{"formula": "L12 MnPt3", "case": "(111)-oriented surface", "xc": "r2SCAN", "surface energy [J/m²]": 1.79}
{"formula": "Al1 O6 Sc3", "sg": "No. 206", "case": "(111)-oriented surface", "xc": "r2SCAN", "surface energy [J/m²]": 1.09}
{"formula": "AgInI4", "sg": "P2/c", "case": "(10-1) surface", "xc": "r²SCAN+rVV10", "surface energy [J/m²]": 0.18}
{"formula": "beta-MgMoO4", "sg": "C2/m", "case": "(110) surface", "xc": "r2SCAN", "surface energy [J/m²]": 0.32}